Computed values

amorphous HfO2 with 6.7 OH/nm², reaction GeH4 → GeH3* + H*, at a gas pressure of 10 Pa, in a 1.19 nm² simulation cell by transition-state theory on HSE06-D3(BJ)//r²SCAN+rVV10 (remark: r2SCAN+rVV10 missed its lab check on sticking probabilities; one patch of a glass that a learned potential made; the product can fall back, so it assumes a further step that takes 1 s; the product is barely a minimum; with estimated vibrations) → base-10 logarithm of the per-site net rate in s⁻¹ at 150 °C, assuming no competing reactions -23.7, base-10 logarithm of the per-site net rate in s⁻¹ at 250 °C, assuming no competing reactions -21.8, base-10 logarithm of the per-site net rate in s⁻¹ at 350 °C, assuming no competing reactions -20.5, base-10 logarithm of the per-site net rate in s⁻¹ at 450 °C, assuming no competing reactions -19.5